Simulation summary

## MgHf2In3(100) slab [Cmmm], 4.2 Å thick film
DFT (PBEsol) results
computed energy band gap: 0.00 eV